Calculated properties

monoclinic hafnium(IV) oxide, Fe_i defect, charge +2, spin 2, about Ci symmetry, nucleus: Hf with 7 O at 2.04 to 2.22 Å, 2.99 Å from the atom with the most spin, mean of 2 alike by hybrid DFT (HSE06) (remark: hardly checked against measurements for such a metal; the isotropic part lacks core polarization) → ¹⁷⁷Hf Fermi contact hyperfine interaction 0.77 MHz, axial hyperfine constant b of hafnium-177 with A∥ = a + 2b 0.07 MHz